DFT results

At the r²SCAN on r²SCAN+rVV10 geometries level, a surface Al atom (bonded to 5 O, and to F of the adsorbate; 3.3 Å below the adsorbate-free surface's top heavy atom) beside reacted ClF3 (split into ClFO (with O from the slab, with no bond to the surface) and 2 × F (on Al)) on amorphous Al2O3 with 7.2 OH per nm² (coverage 0.90 per nm²) (remark: one small patch, and a learned potential made the glass; the surface is metastable, as it has a lower form; other products may be lower) shows a ground-state partial charge on Al from Bader analysis of 2.53 e and a q_Bader(Al) with the core hole (hole charge included) of 3.01 e.